{"compound": "Ge2Bi2Te3Se3", "space_group": "Cm", "method": "rVV10", "arithmetic mean of the Voigt and Reuss shear moduli [GPa]": 12.66, "Hill Young's modulus EH [GPa]": 32.67, "frequency of the highest optical mode at Γ in the computed cell [cm^-1]": 276.8, "mixing energy relative to GeBiTe3 and GeBiSe3 in the P-31m structure [meV/atom]": 7.369, "Poisson's ratio (Voigt–Reuss–Hill average)": 0.290}
{"compound": "Zn3SeTe2", "space_group": "P63mc", "method": "Stillinger-Weber (force field)", "arithmetic mean of the Voigt and Reuss shear moduli [GPa]": 28.31, "Hill Young's modulus EH [GPa]": 74.77, "elastic stiffness constant C11 [GPa]": 113.5, "elastic stiffness constant C12 [GPa]": 55.27, "elastic stiffness constant C13 [GPa]": 45.34, "elastic stiffness constant C33 [GPa]": 107.4}